First-principles data

Formula	Case	Method	Remark	Bader charge of the reacting Hf atom at the transition state [e]	Bader charge of the reacting H atom at the transition state [e]
a-HfO2 slab with 6.7 surface OH per nm²	reaction C2H5O* + H2O → EtOH + OH* at a full inhibitor layer of ethanol (bound by EtOH + OH* → C2H5O* + H2O; 5.9 per nm²), 1.19 nm² cell	r2SCAN+rVV10	one patch of a glass that a learned potential made; the reference surface relaxed to a lower form	2.75	0.62